{"formula": "Sb4S3Te3", "sg": "P2/m", "case": "isolated sheet, 2 monolayers", "xc": "TPSS", "remark": "doubtful: the gap is so narrow that the bands may be crossed or inverted", "theoretical band gap [eV]": 0.09}
{"formula": "Ga2SiSe", "sg": "I-42d", "xc": "evGW0@PBEsol", "theoretical band gap [eV]": 1.73}